DFT results

* HF-mediated hydrolytic cleavage of the Si–Si bond of the silicon model cluster SiH(SiH3)2-SiH3 in water, 3 more waters included explicitly, 1 mol dm⁻³ etchant, proceeds directly with no adduct: r2SCAN-D4/SMD//B3LYP-D4 (remark: this method missed its lab check) reactant-complex free energy at 25 °C, referenced to the free reactants 29.3 kJ/mol, ΔG(separated reactants → TS, 25 °C) for concerted Si–O formation, Si–Si cleavage and 5 H transfers 147.7 kJ/mol, product-complex free energy at 25 °C, referenced to the free reactants -15.9 kJ/mol
* gaseous SF3, name: sulfur trifluoride: B2GP-PLYP-D3(BJ)//ωB97X-D3(BJ) (remark: not checked against measurements) IP_vert 11.22 eV, E(neutral) − E(anion) with both at the neutral equilibrium geometry 2.09 eV, vertical electron detachment energy of the anion 3.40 eV
* Al(C2H5)2(EtCp) adsorbed on Al/Ir-terminated IrAl(110): detailed balance with unit sticking on optB88-vdW//rev-vdW-DF2 (remark: the same calculation in rev-vdW-DF2 missed its lab check on binding energies) log10 of the rate constant for desorption in s⁻¹ at 200 °C -10.6, log10 of the rate constant for desorption in s⁻¹ at 300 °C -5.0, log10 of the rate constant for desorption in s⁻¹ at 400 °C -1.1
* SiCl4 adsorbate on the (010) face of fluorinated β-Ga2O3, 2.9 terminal F/nm² and 8.7 bridging F/nm², coverage 0.73 per nm², reacted: split into SiCl3 (on F) and Cl (on Ga), 1 Si-Cl bond opened: RPBE-D3//r2SCAN+rVV10 (remark: not checked against measurements; the surface is metastable, as it has a lower form; other products may be lower) reactive adsorption energy relative to the gas-phase molecule (negative = exothermic) -1.02 eV
* single adsorbed iridium atom on (110)-oriented tungsten strained 3% in biaxial tension: GGA-PBEsol (remark: the same calculation in r2SCAN+rVV10 missed its lab check on metal adatoms) adatom adsorption energy, E_ads = E(slab+atom) − E(slab) − E(atom) -8.593 eV
* P63mc phase of GaN incorporating 1.2×10²¹ Si atoms per cm³ in place of 2.78% of its Ga atoms, regularly spaced neutral dopants, constrained to the pristine r2SCAN cell, no SO coupling: HSE06 on r2SCAN geometries (remark: this method missed its lab check) theoretical host band gap change from the same number of free electrons alone (jellium countercharge, no dopant atoms) -0.132 eV, optical bandgap increase of the undoped host with as many excess electrons in a homogeneous neutralizing background 1.437 eV, conductivity effective mass of the undoped host with an equal electron concentration in jellium 0.436 m0, unscreened plasma frequency of the undoped host with the same number of electrons in a jellium background 1.96 eV
* (0001) face of ruthenium with 25% of its hcp hollows filled by oxygen in a 2×2 superstructure, C atom (in C7H9Ru; bonded to H, 2 C and Ru; one of 4 alike) of the adsorbed product of the step Ru(EtCp)2 → Ru(EtCp)* + EtCp*, coverage = 0.99/nm2: r2SCAN ΔSCF on r2SCAN+rVV10 geometries (remark: its lab check passed, but had no case like this; the product may have lower forms) C 1s core-level binding energy (CLBE, Fermi-level reference, aligned to one measured peak) 284.81 eV
* unimolecular gas-phase decomposition of Cu(PF3) to Cu + PF3: PBE0-D3(BJ)//ωB97X-D3(BJ) (remark: not checked against measurements) BDE(0 K) 0.33 eV
* vapor-phase oxidative addition (OA) step PtCl2(CO) + HI → PtHCl2I(CO): ωB97M-V//ωB97X-D3(BJ) Eckart tunnelling correction κ for the highest-energy TS at 100 °C 1, Eckart tunnelling correction κ for the highest-energy TS at 200 °C 1, Eckart tunnelling correction κ for the highest-energy TS at 300 °C 1, Eckart tunnelling correction κ for the highest-energy TS at 400 °C 1
* cleavage of the SiH2F–H bond in gas-phase SiH3F: B2GP-PLYP-D3(BJ)//ωB97X-D3(BJ) (remark: not checked against measurements) BDE(0 K) 3.91 eV
* 180° ferroelectric domain wall lying in the (11-20) plane of wurtzite CuI, IDB with armchair geometry: r2SCAN+rVV10 (remark: not checked against measurements) ΔP across the domain wall 53.3 μC/cm2
* the gas-phase dissociative electron attachment e⁻ + V(OiPr)2 → V(OiPr) + OiPr⁻: B2GP-PLYP-D3(BJ)//ωB97X-D3(BJ) (remark: not checked against measurements) thermochemical onset at 0 K 3.26 eV
* gas-phase InCl3⁺ production via e⁻ + InCl3(CO) → InCl3⁺ + CO + 2e⁻: B2GP-PLYP-D3(BJ)//ωB97X-D3(BJ) (remark: not checked against measurements) thermochemical onset at 0 K 11.37 eV
* Si4O5N2-covered Si(001), Si atom (bonded to 1 F at 1.58 Å, 1 O at 1.61 Å and 2 N at 1.72 to 1.76 Å; bonded to the added F; 1.8 Å into the amorphous Si4O5N2 from the interface) at a Si dangling bond (backed by two N and one O) with added F (charge 0; 2.4 Å into the amorphous Si4O5N2 from the interface) in a stack: PBEsol ΔSCF on HSE06 geometries (remark: atoms' shifts narrowly missed their lab check; one small model of the interface; the frozen core made Si's shifts 12% too large in test molecules; includes this model's interface dipole) Si 2p XPS chemical shift from the mean binding energy inside the defect-free silicon 3.28 eV, initial-state contribution to the Si 2p core-level shift relative to the mean line position inside the defect-free Si 1.56 eV, Si 2p final-state shift, referenced to the mean peak position in the interior of the pristine Si 1.72 eV
* amorphous-phase InGaZnO4, O atom (bonded to 1 In, 1 Ga and 2 Zn; 2.52 Å from the defect) at an O vacancy (charge 0; the missing O was bonded to 3 In and 1 Zn; nearest metals In at 1.3 Å, In at 2.1 Å, Zn at 2.2 Å, In at 2.9 Å and Ga at 3.0 Å): HSE06 on r2SCAN geometries (remark: such values missed their lab check; a learned potential made the glass) nuclear quadrupole coupling constant C_Q of ¹⁷O -2.32 MHz
* 2H-aluminum nitride, N_Al defect, total magnetization (μB): 0 for q = 0, 1 for q = -1, metastable minimum for q = -1: DD-r2SCAN (remark: a lower electronic state was found; other motions may carry the capture; such barriers missed their lab check, and real ones can be far lower) activation barrier for capture of a hole at charge -1, Marcus model 0.20 eV